Calculated properties

Calculations on ordered MgSn$_{0.5}$Ge$_{0.5}$N$_2$ (I$\bar{4}$, tetragonal) with AK13 yield a conduction-band effective mass of 0.29 m₀. Calculations on Li2Al2Se3Te (No. 5) with r²SCAN yield an average bond length from Li to its 4 closest atoms of 2.620 Å.